Computed values

## LiCaScF6 (space group P3)
DFT-PBEsol results
calculated minimum direct energy gap: 6.622 eV

## monoclinic Br2ClHRb4 (space group P2/m)
DFT-r2SCAN results
remark: doubtful
electron band mass: 1.36 m_e

## tetragonal AlAuCd2S4 (space group I-42m)
PET-OMat-S+D3(BJ) (machine-learned potential) results
mean atomic volume: 22.7 Å3/atom

## B2NP (space group P-4m2), at 6 GPa
DD-RSH-CAM results
calculated energy band gap: 2.10 eV

## hexagonal Al3CoSn2Y3 (space group P-62m)
DFT-PBEsol results
room-temperature resistivity: 29.6 μΩ-cm

## monoclinic F6SeSr (space group C2/m)
PET-MAD-S 1.6 (machine-learned potential) results
remark: doubtful: it relaxed to a cell whose proportions differ from the given one's by over 8%
lowest zone-centre optic mode frequency (negative when imaginary): -49.16 cm-1

## tetragonal Cl6NbV (space group I4/mmm)
DFT-r2SCAN results
remark: not the ground state
mean atomic volume: 28.8 Å3/atom

## monoclinic Au2BaSeSiTe3 (space group Cm)
DFT-PBEsol results
mean bond length between the Au site and its 4 nearest neighbours: 2.757 Å

## tetragonal AlYZr (space group P4/nmm)
DFT-PBEsol results
lowest zone-centre optic mode frequency (negative when imaginary): 93.99 cm-1
phonon-limited basal-plane resistivity at 300 K: 79.34 μΩ-cm
ρph(300 K) along c: 95.02 μΩ-cm
e-ph coupling constant: 0.593
electron mean free path (EMFP) at 300 K: 2.526 nm

## trigonal Cd3HgS3Te (space group P3m1)
HISS results
calculated minimum direct energy gap: 0.629 eV
directional harmonic mean hole mass ⟨1/mh*⟩⁻¹: 0.316 m_e

## KMgZnBO3Br2 (space group R3)
PBEsol+U results
average ε∞: 2.517
static refractive index n(0) averaged over directions: 1.587
birefringence (ne − no): 0.016

## cubic InPdPtY (space group F-43m)
DFT-HSE06 results
mean atomic volume: 19.3 Å3/atom